Computed values

| Compound | Space group | Theory | Result |
|---|---|---|---|
| YMgAl | Imma | DFT-r2SCAN | interband ε2 (3 eV) 13; interband ε2 (5 eV) 5.8 |
| GaIr5Zr2 | Pbam, #55 | DFT-r2SCAN | interband ε2 (3 eV) 28; interband ε2 (5 eV) 13 |
| V5RhGe2 | P-4m2 | DFT-r2SCAN | interband ε2 (0.5 eV) 65; interband ε2 (0.75 eV) 46; interband ε2 (1 eV) 50; interband ε2 (1.25 eV) 53; interband ε2 (1.5 eV) 47; interband ε2 (2 eV) 29 |
| PdVSe5 | Cmcm | r2SCAN+rVV10 | interband ε2 (0.5 eV) 60; interband ε2 (0.75 eV) 18; interband ε2 (1 eV) 18; interband ε2 (1.25 eV) 17; interband ε2 (1.5 eV) 16; interband ε2 (2 eV) 15 |
| MgNbRu2 | P4/mmm, #123 | DFT-r2SCAN | interband ε2 (0.5 eV) 56; interband ε2 (0.75 eV) 24; interband ε2 (1 eV) 15; interband ε2 (1.25 eV) 12; interband ε2 (1.5 eV) 12; interband ε2 (2 eV) 26 |
| EuOBr | P4/nmm | r2SCAN+rVV10 | interband ε2 (3 eV) 0.50; interband ε2 (5 eV) 0.30 |
| BaGe2Ir | Cmcm, #63 | DFT-r2SCAN | interband ε2 (0.5 eV) 37; interband ε2 (0.75 eV) 31; interband ε2 (1 eV) 33; interband ε2 (1.25 eV) 25; interband ε2 (1.5 eV) 19; interband ε2 (2 eV) 14 |
| C2Ta2Ti | C2/c, #15 | DFT-r2SCAN | interband ε2 (0.5 eV) 52; interband ε2 (0.75 eV) 28; interband ε2 (1 eV) 22; interband ε2 (1.25 eV) 22; interband ε2 (1.5 eV) 22; interband ε2 (2 eV) 20 |
| GeNi3Ta2 | P63/mmc, #194 | DFT-r2SCAN | interband ε2 (3 eV) 17; interband ε2 (5 eV) 9.8 |
| Al9ErFe4Si6 | P42/nmc, #137 | DFT-r2SCAN | interband ε2 (0.5 eV) 19; interband ε2 (0.75 eV) 25; interband ε2 (1 eV) 29; interband ε2 (1.25 eV) 25; interband ε2 (1.5 eV) 24; interband ε2 (2 eV) 29 |
| La2NiSb2 | P63/mmc, #194 | r2SCAN+rVV10 | interband ε2 (3 eV) 10; interband ε2 (5 eV) 9.8 |
| Al7Au3Y | R-3c, #167 | DFT-r2SCAN | interband ε2 (3 eV) 21; interband ε2 (5 eV) 7.1 |
| PbRu4Sc5 | P4/mmm, #123 | DFT-r2SCAN | interband ε2 (0.5 eV) 98; interband ε2 (0.75 eV) 52; interband ε2 (1 eV) 33; interband ε2 (1.25 eV) 20; interband ε2 (1.5 eV) 16; interband ε2 (2 eV) 16 |
| VFe4Pt | F-43m | DFT-r2SCAN | interband ε2 (3 eV) 18; interband ε2 (5 eV) 8.1 |
| Ba2La4O2Sb3 | I4/mmm, #139 | r2SCAN+rVV10 | interband ε2 (3 eV) 9.5; interband ε2 (5 eV) 7.0 |
| La3Pt2Au3 | Cmcm | DFT-r2SCAN | interband ε2 (3 eV) 12; interband ε2 (5 eV) 7.4 |
| LiSnTm | P63mc, #186 | DFT-r2SCAN | interband ε2 (0.5 eV) 16; interband ε2 (0.75 eV) 8.6; interband ε2 (1 eV) 14; interband ε2 (1.25 eV) 14; interband ε2 (1.5 eV) 18; interband ε2 (2 eV) 26 |
| BaCd2Ge2 | I4/mmm, #139 | DFT-r2SCAN | interband ε2 (0.5 eV) 12; interband ε2 (0.75 eV) 15; interband ε2 (1 eV) 19; interband ε2 (1.25 eV) 29; interband ε2 (1.5 eV) 25; interband ε2 (2 eV) 18 |
| Ge2IrLa2Rh | Pmc21, #26 | DFT-r2SCAN | interband ε2 (3 eV) 11; interband ε2 (5 eV) 11 |
| Ca3Ga4Al7 | C2/m | DFT-r2SCAN | interband ε2 (0.5 eV) 82; interband ε2 (0.75 eV) 65; interband ε2 (1 eV) 56; interband ε2 (1.25 eV) 44; interband ε2 (1.5 eV) 33; interband ε2 (2 eV) 31 |
| CaYIr2Ge4 | Immm | DFT-r2SCAN | interband ε2 (0.5 eV) 38; interband ε2 (0.75 eV) 34; interband ε2 (1 eV) 24; interband ε2 (1.25 eV) 20; interband ε2 (1.5 eV) 18; interband ε2 (2 eV) 15 |
| BaAg2In2 | I4/mmm | DFT-r2SCAN | interband ε2 (3 eV) 8.5; interband ε2 (5 eV) 4.7 |
| CoSi4 | I4/mmm, #139 | DFT-r2SCAN | interband ε2 (0.5 eV) 38; interband ε2 (0.75 eV) 30; interband ε2 (1 eV) 26; interband ε2 (1.25 eV) 27; interband ε2 (1.5 eV) 25; interband ε2 (2 eV) 16 |
| ordered SnAs0.5P0.5 | R-3m, #166 | DFT-r2SCAN | interband ε2 (3 eV) 18; interband ε2 (5 eV) 3.2 |